Computed values

α-cristobalite SiO₂(101) slab bearing 4.9 single silanols (≡Si-OH) per square nanometer of surface, band of the O-H stretch of OH bonded to Hf and Si (one mode per cell) at the reacting site before the step Hf-O-H* + GaMe3 → Hf-O-GaMe2* + CH4 (earlier: HfCl4 binds at O-H and loses Cl as HCl, then H2O replaces the grafted group's Cl with OH, releasing HCl (three times)), cell area 1.6 nm² by rev-vdW-DF2 => mean bond distance of the stretching bonds 0.979 Å
adsorbate-free Mo(110), band of the antisymmetric Mo-O stretch of O bonded to C and three Mo (one mode per cell) at the reacting site before the step OMe* → H2C=O* + H* (earlier: OMe is adsorbed alone), cell area 1.1 nm² by r2SCAN+rVV10 => mean bond distance of the stretching bonds 2.211 Å, Cartesian spring constant between the bonded atoms along the internuclear axis 4.2 eV/Å², portion of the band attributable to the stated motion 70 %
β-Si₃N₄(0001) with NH₂ and NH coverages of 6.0 and 6.0 nm⁻², band of the antisymmetric Si-N stretch of NH bonded to two Si (one mode per cell) at the reacting site before the step N-H* + Si(nPr)Cl3 → N-Si(nPr)Cl2* + HCl, cell area 1.5 nm² by rev-vdW-DF2 => mean bond distance of the stretching bonds 1.718 Å
hydroxylated monoclinic HfO2(-111), with 2.3 terminal OH and 2.3 bridging OH per nm², band of the O-H stretch of hydrogen-bonded OH bonded to two Hf (one mode per cell) at the reacting site after the step O-H* + SiH3(NSi2H6) → O-SiH3* + disilazane, 1.3 nm² cell by GGA-PBEsol (remark: the product may have lower forms) => mean bond distance of the stretching bonds 1.023 Å
(NH₂ + H)/Si(100)-(2×1) with one pair on every dimer and all pairs oriented alike along the row, band of the Si-N stretch of NH2 bonded to Hf and Si (one mode per cell) at the reacting site after the step N-H* + Hf(NEtMe)4 → N-Hf(NEtMe)3* + HNEtMe, cell area 1.2 nm² by r2SCAN+rVV10 (remark: the product may have lower forms) => mean bond distance of the stretching bonds 1.797 Å, Cartesian spring constant between the bonded atoms along the internuclear axis 14.3 eV/Å²
adsorbate-free Ir(111), band of the symmetric C-H stretch of CH3 bonded to C (the lower in wavenumber of 2 such; one mode per cell) at the reacting site after the step ZnEt2 → ZnEt* + Et*, cell area 1.0 nm² by r2SCAN+rVV10 (remark: the product may have lower forms) => mean bond distance of the stretching bonds 1.099 Å
GaAs(110) surface with each top-layer Ga capped by one OH and each top-layer As by one H, band of the Mo-Cl stretch of Cl bonded to Mo (mixed with the skeletal bend at Mo bonded to Cl and three O; one mode per cell) at the reacting site after the step O-H* + MoO2Cl2 → O-MoO2Cl* + HCl, cell area 1.4 nm² by r2SCAN+rVV10 (remark: the product may have lower forms) => mean bond distance of the stretching bonds 2.261 Å, Cartesian spring constant between the bonded atoms along the internuclear axis 16.2 eV/Å², portion of the band attributable to the stated motion 80 %
bare hexagonal La₂O₃(0001), band of the antisymmetric La-O stretch of O bonded to three La and Si (2 modes per cell) at the reacting site after the step SiMe3(NMe2) → SiMe3* + NMe2*, cell area 1.2 nm² by rev-vdW-DF2 (remark: the product may have lower forms) => mean bond distance of the stretching bonds 2.639 Å
TiN(111), with a full layer of O in the places of the next N, band of the symmetric Ti-O stretch of O bonded to three Ti (the higher in wavenumber of 2 such; one mode per cell), cell area 0.9 nm² by rev-vdW-DF2 (remark: an idealized termination) => mean bond distance of the stretching bonds 1.963 Å
adsorbate-free Ru(0001), band of the C-C stretch of CH bonded to two C and Ru (mixed with the skeletal bend at Ru bonded to two C and 9 Ru; the 2nd highest in wavenumber of 3 such; one mode per cell) at the reacting site before the step C5H5* → C5H4* + H* (earlier: Cp is adsorbed alone), cell area 1.0 nm² by rev-vdW-DF2 => mean bond distance of the stretching bonds 1.465 Å
amorphous InGaZnO4 with 6.9 OH per nm², band of the Al-O stretch of O bonded to Al and two Zn (one mode per cell) at the reacting site after the step O-H* + O-AlCl2* → (O)2AlCl* + HCl (earlier: AlCl3 monomer binds at O-H and loses Cl as HCl), 1.2 nm² cell by GGA-PBEsol (remark: one small patch, and a learned potential made the glass; other bonds also changed, which the equation doesn't show; the product may have lower forms) => mean bond distance of the stretching bonds 1.743 Å
AlN(10-10), with one OH on each top Al and one H on each top N, band of the Al-O stretch of OH bonded to Al and Mo (one mode per cell) at the reacting site after the step O-H* + MoO2Cl2 → O-MoO2Cl* + HCl, 0.9 nm² cell by GGA-PBEsol (remark: the product may have lower forms) => mean bond distance of the stretching bonds 1.763 Å